When TlI (space group I4/mmm) is calculated with HSE, the calculated Eg is 2.72 eV. When TlI (Cmcm) is measured, the band gap is 2.79 eV. We ran HSE on YAgTe2 (space group P-42_1m) and found that its calculated Eg is 1.46 eV. When Mg2ZnCl6 (space group P-31m) is calculated with r²SCAN, the calculated Eg is 5.45 eV. When ordered YOBr0.5Cl0.5 (space group P4mm) is calculated with DD-r2SCANH with spin-orbit coupling, the calculated Eg is 7.13 eV. When niningerite (MgS) is calculated with HSE, the calculated Eg is 3.80 eV. When CsCaAs (space group P6_3/mmc) is calculated with HSE, the calculated Eg is 0.95 eV. We ran r²SCAN on Ir3Si (space group I4/mcm) and found that its calculated Eg is 0.00 eV. We ran HSE on RbLaSe2 (space group R-3m) and found that its calculated Eg is 3.00 eV. When LaGeAs (space group P21/m) (no spin) is calculated with r²SCAN, the calculated Eg is 0.00 eV. We ran HSE on Ba2CuO2I (space group Pmmn) and found that its calculated Eg is 3.49 eV. When TaVO5 (space group Pnma) is calculated with r²SCAN, the calculated Eg is 2.56 eV. When Li7AlTa2O10 (space group P-1) is calculated with GW (G0W0@r2SCAN), the calculated Eg is 7.07 eV. When GeSi6C7 (space group Cmc21) is calculated with HSE, the calculated Eg is 3.02 eV. We ran HSE on NaBiF6 (space group R-3) and found that its calculated Eg is 5.31 eV. When ErNiPb (space group F-43m) is calculated with GGA-PBEsol (remark: 4f levels left out), the calculated Eg is 0.00 eV. We ran HSE on Cd2As3Cl (space group C2/c) and found that its calculated Eg is 1.51 eV.